Simulation summary

[MACE-MPA-0 (machine-learned potential)] Pt2NiGe4 (space group No. 166): modulus of rigidity (Hill average) = 33.42 GPa, E_Hill = 91.63 GPa, C11 = 140.3 GPa, C12 = 97.73 GPa, C13 = 92.74 GPa, C33 = 244.6 GPa
[vdW-DF3-opt1] Sr3SSe2 (space group No. 164), (11-20)-oriented surface, 10.8 Å film (remark: doubtful: it includes the strain energy of another functional's geometry): surface energy σ = 0.94 J/m2
[HSE] Rh2NiGe (space group Fm-3m), (110) surface, 8.3 Å film (remark: doubtful: the cells may be in different spin or electronic states, so their differences needn't come from the stated change): density of states within about 0.2 eV of the Fermi energy = 0.295 states/eV per atom, spin polarisation near the Fermi level = 19.57 %, largest atomic spin magnetic moment = 1.354 μB
[HSE06+D3(BJ)] ZrMo3S7Te (space group No. 156), neutral S monovacancy (VS) (site 6 of 7), 36-atom cell: density of states within about 0.4 eV of the Fermi energy = 0.172 states/eV per atom